Mg₂Sc₆O [Fm-3m], at 1.5 gigapascals by DFT (LDA) => near-Fermi-level density of states (DOS, window half-width ≈ 0.2 eV) 1.052 states/eV per atom
CaAuAs [P-6m2] by DFT-r2SCAN => near-Fermi-level density of states (DOS, window half-width ≈ 0.2 eV) 0.232 states/eV per atom, mean carrier speed at the Fermi energy 4.460 10⁵ m/s
Ga₃P₂As [Immm], lattice fixed to that of In₃P₂As by DFT-PBEsol => near-Fermi-level density of states (DOS, window half-width ≈ 0.2 eV) 0.636 states/eV per atom
WMnFeZn [F-43m] by DFT (LDA) => near-Fermi-level density of states (DOS, window half-width ≈ 0.2 eV) 1.073 states/eV per atom, mean carrier speed at the Fermi energy 1.834 10⁵ m/s, spin polarization ratio near the Fermi energy -50.44 %, largest atomic spin magnetic moment 0.449 μB
BaAu3Si [P4/nmm] by DFT-HSE06 => near-Fermi-level density of states (DOS, window half-width ≈ 0.2 eV) 0.437 states/eV per atom
TiRhPtCu [Pmmm], at 1.5 gigapascals by DFT-PBEsol => near-Fermi-level density of states (DOS, window half-width ≈ 0.2 eV) 0.210 states/eV per atom, mean carrier speed at the Fermi energy 4.048 10⁵ m/s
WCoFe6 [Fmmm] by DFT (LDA) => near-Fermi-level density of states (DOS, window half-width ≈ 0.2 eV) 1.474 states/eV per atom, largest atomic spin magnetic moment 0.000 μB
Fe7Cu [Fm-3m] by r2SCAN+rVV10 (remark: doubtful: the average over energy may be far from the value at the Fermi level itself, and can even change the other way) => near-Fermi-level density of states (DOS, window half-width ≈ 0.2 eV) 0.830 states/eV per atom
Nb₄Co [Ibam] by HLE17 => near-Fermi-level density of states (DOS, window half-width ≈ 0.2 eV) 1.124 states/eV per atom
NaCl-type CdTe, [001] axis strained uniaxially by +0.8% by SCAN => near-Fermi-level density of states (DOS, window half-width ≈ 0.2 eV) 0.436 states/eV per atom, mean carrier speed at the Fermi energy 5.312 10⁵ m/s
Au4Ag4Ge [I4/mmm], on the lattice of Au4Ag4Sn by r2SCAN+SOC => near-Fermi-level density of states (DOS, window half-width ≈ 0.2 eV) 0.293 states/eV per atom
MgTi₂C [R-3m], sheared by +3.6% between the [11-20] and [0001] axes by vdW-DF-cx => near-Fermi-level density of states (DOS, window half-width ≈ 0.2 eV) 0.498 states/eV per atom, mean carrier speed at the Fermi energy 2.799 10⁵ m/s
In3P2Sb [I4/mmm], at 1 GPa by DFT-r2SCAN => near-Fermi-level density of states (DOS, window half-width ≈ 0.2 eV) 0.483 states/eV per atom
HfPd₅ [Cmmm], lattice fixed to that of MoPd₅ by DFT-PBEsol => near-Fermi-level density of states (DOS, window half-width ≈ 0.2 eV) 0.438 states/eV per atom
Hf₄NiGaN₂ [P-6m2], lattice fixed to that of Hf₄ZnGaN₂ by DFT-PBEsol => near-Fermi-level density of states (DOS, window half-width ≈ 0.2 eV) 0.585 states/eV per atom
Pt₄MgGa₅ [Cm] by DFT (LDA) => near-Fermi-level density of states (DOS, window half-width ≈ 0.2 eV) 0.269 states/eV per atom